DFT results

Ba2Cu2Te2S [C2/m]
functional: r2SCAN+rVV10
b-axis hole mass mh,b: 0.30 m0
effective hole mass along a direction tilted 4° from the c axis: 1.4 m0
hole effective mass at 4° from the normal to the bc plane: 5.3 m0

LiEuO2 [Pnma]
functional: r²SCAN
b-axis hole mass mh,b: 1.1 m0
hole mass along the a-axis: 2.8 m0
hole effective mass along c: 5.8 m0

Sn2As2Se5 [P-3m1]
functional: r2SCAN+rVV10
hole effective mass mh* in the (001) plane: 0.14 m0
hole effective mass along c: 0.95 m0

C14H14O5 [P-1]
functional: r2SCAN+rVV10
hole eff. mass (7° from [110]): 2.1 m0
hole eff. mass (11° from [1−10]): 16 m0

Zn3GeF8 [Cm]
functional: r²SCAN
b-axis hole mass mh,b: 1.9 m0
hole effective mass along c: 2.1 m0

Ba2La2NiW2O12 [R-3m]
functional: r2SCAN+U
hole effective mass mh* in the (001) plane: 1.4 m0
hole effective mass along c: 38 m0

Ba3GeSe4 [Pm]
functional: r2SCAN+rVV10
b-axis hole mass mh,b: 1.6 m0
hole effective mass at 15° from the a axis: 2.1 m0
hole effective mass at 15° from the normal to the ab plane: 5.9 m0

ScSnF5 [C2/c]
functional: r²SCAN
hole effective mass at 20° from the normal to the ab plane: 1.4 m0
hole effective mass at 20° from the a axis: 2.5 m0
b-axis hole mass mh,b: 3.8 m0

Rb2TlSbF6 [R3]
functional: r²SCAN
hole effective mass mh* in the (001) plane: 1.6 m0
hole effective mass along c: 2.5 m0

KNa2P3O9 [P-1]
functional: r²SCAN
mh* along [110]: 1.6 m0

RbLiFe2Br8 [C2/m]
functional: r2SCAN+U+rVV10
b-axis hole mass mh,b: 1.2 m0
hole mass along the a-axis: 7.4 m0

Li6BeZrF12 [I4_1/amd]
functional: r²SCAN
hole effective mass mh* in the (001) plane: 19 m0
hole effective mass along c: 13 m0